Calculated properties

## AlAs in F-43m, O on As's site at the Al core of the 90° Shockley partial, Burgers vector 1/6⟨112⟩, line along ⟨110⟩, glide plane (111), core structure: glide set, with the double-period reconstruction, one defect per 16.1 Å of line
HSE06 on r2SCAN geometries results
remark: not checked against measurements
thermodynamically stable defect charge state at the core, midgap Fermi level: 1 e
equilibrium charge state q in the bulk for E_F = E_VBM + E_g/2: 1 e
(+1/0) transition level above the bulk valence band maximum for the defect in bulk material: 1.41 eV
(0/-1) transition level above the bulk valence band maximum for the defect in bulk material: 1.45 eV

## the reaction Ta(NH)Cl4* → TaCl4* + NH* on N-terminated ε-TaN(10-11)
r2SCAN+rVV10//rev-vdW-DF2 results
remark: the same calculation in rev-vdW-DF2 missed its lab check; a bond is so stretched that an adsorbate may be little more than its pieces; the saddle has no imaginary mode on a rigid slab; the barrier may be too low, as DFT didn't follow the whole path
intrinsic activation energy of the surface step, from the adsorbed reactant: 0.94 eV

## Ta2Si in No. 140, N_i–Vac_Ta complex
r²SCAN results
remark: not checked against measurements
formation energy above that of the most favorable N site, at the Ta-rich extreme where the formation energy of a native defect falls to zero: 3.91 eV
formation energy above that of the most favorable N site, at the Si-rich extreme where the formation energy of a native defect falls to zero: 1.30 eV
formation energy above that of the most favorable N site, for chemical potentials at the middle of their allowed range: 2.36 eV

## diffusion of the pair of substitutional Ti and a vacancy on Si sites in bulk C11b WSi2
RPBE results
remark: not checked against measurements
migration energy barrier: 1.17 eV

## MgO in Fm-3m, B on Mg's site next to a vacancy of O, charge +2, Cs symmetry, local vibrational mode: the highest of 4
RPBE at r2SCAN's lattice results
remark: its lab check passed, but had no case like this
harmonic frequency: 1130 1/cm

## bare Co(0001), surface Co atom (bonded to 9 Co, and to I of the adsorbate; level with the adsorbate-free surface's top heavy atom; one of 7 alike) beside intact adsorbed HfI4, coverage 1.19 per nm²
r2SCAN ΔSCF on r2SCAN+rVV10 geometries results
remark: its lab check passed, but had no case like this; about the mean of a spin-split line
E_B(Co 2p3/2) − E_B(substrate Co 2p3/2): -0.14 eV
Co 2p3/2 CLS in the initial-state approximation, relative to the substrate peak: -0.13 eV
final-state relaxation term in BE(Co 2p3/2) − BE(substrate Co 2p3/2): -0.01 eV

## GeCl4 adsorbed on H-terminated Si(111), with one H on each top Si atom, associative (non-dissociative) adsorption at 0.87 nm⁻²
r2SCAN+rVV10 results
remark: not checked against measurements
E_ad (negative values indicate attraction to the surface): -0.28 eV

## amorphous In-Ga-Zn-O (In:Ga:Zn = 10:1:1), nearest metal to an H on metal at an O vacancy holding one H (charge +1)
LAK ΔSCF on r2SCAN geometries results
remark: not checked against measurements; a learned potential made the glass
1σ width of the In 3d core-level shift (CLS) distribution for the 15 sites where that species is In: 0.17 eV